Computed values

Formula; Symmetry; Theory; Shear modulus G [GPa]; Modulus of elasticity in tension [GPa]
CaV₃O₆; P2₁/c; r2SCAN+U; 84; 217